With SevenNet-l3i5 (machine-learned potential), we obtain for Cu1 In5 Y1 (P4/mmm) an elastic constant C44 of 6.23 GPa, a Poisson's ratio (Hill average) of 0.426, a longitudinal speed of sound in a polycrystal of 2.929 km/s, a transverse speed of sound in a polycrystal of 1.053 km/s and an elastic Debye temperature of 123.6 K.
With PET-OMat-S (machine-learned potential), we obtain for C1 Ge3 Nb1 Si3 (R3m) an elastic constant C44 of 20.98 GPa, a Poisson's ratio (Hill average) of 0.344, a longitudinal speed of sound in a polycrystal of 5.506 km/s, a transverse speed of sound in a polycrystal of 2.688 km/s and an elastic Debye temperature of 334.3 K.
Calculations on B2 N1 P1 (I-42d) with PET-MAD-S 1.6 (machine-learned potential) yield an elastic constant C44 of 253.5 GPa, a Poisson's ratio (Hill average) of 0.143, a Vickers hardness (empirical estimate) of 33.64 GPa, a longitudinal speed of sound in a polycrystal of 12.91 km/s, a transverse speed of sound in a polycrystal of 8.334 km/s and an elastic Debye temperature of 1328 K.
Calculations on In3Al2PSb4 (R3m) with PET-OMat-S (machine-learned potential) yield an elastic constant C44 of 19.19 GPa, a Poisson's ratio (Hill average) of 0.288, a Vickers hardness (empirical estimate) of 3.259 GPa, a longitudinal speed of sound in a polycrystal of 3.898 km/s, a transverse speed of sound in a polycrystal of 2.125 km/s and an elastic Debye temperature of 222.7 K.
With MACE-MPA-0 (machine-learned potential), we obtain for Ba3 O9 Pb1 Ta2 (P-3m1) an elastic constant C44 of 42.43 GPa, a Poisson's ratio (Hill average) of 0.310, a longitudinal speed of sound in a polycrystal of 4.798 km/s, a transverse speed of sound in a polycrystal of 2.516 km/s and an elastic Debye temperature of 329.3 K.
With MACE-MPA-0 (machine-learned potential), we obtain for C1 O1 Zr2 (P4/mmm) an elastic constant C44 of 93.11 GPa, a Poisson's ratio (Hill average) of 0.301, a longitudinal speed of sound in a polycrystal of 7.644 km/s, a transverse speed of sound in a polycrystal of 4.075 km/s and an elastic Debye temperature of 582.9 K.
Calculations on Ge1 Nb1 Ru1 (P-6m2) with PET-MAD-S 1.6 (machine-learned potential) yield an elastic constant C44 of 45.37 GPa, a Poisson's ratio (Hill average) of 0.352, a longitudinal speed of sound in a polycrystal of 5.342 km/s, a transverse speed of sound in a polycrystal of 2.552 km/s and an elastic Debye temperature of 343.1 K.
With PET-OMAD-S (machine-learned potential), we obtain for ordered Ba1.5Ca0.5Mg (P4/mmm) an elastic constant C44 of 14.17 GPa, a Poisson's ratio (Hill average) of 0.246, a longitudinal speed of sound in a polycrystal of 2.813 km/s, a transverse speed of sound in a polycrystal of 1.633 km/s and an elastic Debye temperature of 154.5 K.